Formula & Symmetry & Method & Result \\
\hline
rhombohedral ZrSc8N6 & R-3 & r²SCAN & width of hyperbolic range 0.13 eV; mean interband ε2 from 800 to 2500 nm 20 \\
UB2C & R-3m & r²SCAN & elastic constant (C11) 456 GPa; elastic constant (C12) 71.8 GPa; elastic constant (C13) 68.5 GPa; elastic constant (C33) 308 GPa; elastic constant (C44) 108 GPa; elastic constant (C14) 2.9 GPa \\
orthorhombic C8H8Cl4N4Zn & Cmcm & r2SCAN+rVV10 & field gradient Vzz (Zn) -1.75 ×10²¹ V/m²; field gradient's asymmetry (Zn) 0.16; quadrupole coupling size (Zn) 5.16 MHz; highest NQR line (Zn) 1.54 MHz; field gradient Vzz (N) -4.68 ×10²¹ V/m²; field gradient's asymmetry (N) 0.50 \\
rhombohedral K2PbC2O6 & R-3m & r²SCAN & nearest neighbours (C–O) 1.29 Å; nearest neighbours (Pb–O) 2.52 Å; nearest neighbours (K–O) 2.86 Å \\
YNi5Sb3 & Cmcm & r²SCAN & states at Fermi level with spin-orbit coupling 0.57 per eV per atom \\
orthorhombic Rh3NiV2 & Cmmm & r²SCAN & states at the Fermi level per eV per atom of its element (V 3d) 0.98; states at the Fermi level per eV per atom of its element (Ni 3d) 0.70; states at the Fermi level per eV per atom of its element (Rh 4d) 0.44 \\
MgSn2Te4 & C2/m & r2SCAN+rVV10 & nearest neighbours (Te–Te) 2.85 Å; nearest neighbours (Sn–Te) 2.86 Å; nearest neighbours (Mg–Te) 2.96 Å \\
orthorhombic Ga2Mg2Ca5 & Cmce & r²SCAN & nearest neighbours (Ga–Ga) 2.47 Å; nearest neighbours (Ca–Ga) 3.15 Å; nearest neighbours (Ca–Mg) 3.41 Å \\
C5H9NO4 & Ibam & r2SCAN+rVV10 shifted to the HSE06 gap & refractive index at long wavelengths 1.61; electronic permittivity 2.61; refractive index at 589 nm 1.64; birefringence at long wavelengths 0.262; birefringence at 589 nm 0.294; Abbe number 35 \\
C15H16INORu & P-1 & r2SCAN+rVV10 & nearest neighbours (H–C) 1.08 Å; nearest neighbours (C–O) 1.16 Å; nearest neighbours (N–C) 1.35 Å; nearest neighbours (C–C) 1.38 Å; nearest neighbours (Ru–C) 1.84 Å; nearest neighbours (Ru–I) 2.74 Å \\
PrPtSi & I41md & r²SCAN & electrons per atom (filled shells, Pr 5d) 2.1; band centre from the Fermi level (filled shells, Pr 5d) -2.62 eV; electrons per atom (filled shells, Pt 5d) 9.0; band centre from the Fermi level (filled shells, Pt 5d) -3.82 eV; electrons per atom (filled shells, Si 3p) 3.0; band centre from the Fermi level (filled shells, Si 3p) -2.90 eV \\
tetragonal SnBaAs2 & I-42d & r2SCAN+rVV10 & electrons per atom (filled shells, Ba 5p) 6.0; band centre from the valence band top (filled shells, Ba 5p) -14.16 eV; electrons per atom (filled shells, Sn 5s) 1.3; band centre from the valence band top (filled shells, Sn 5s) -8.64 eV; electrons per atom (filled shells, Sn 5p) 2.3; electrons per atom (filled shells, As 4s) 1.7 \\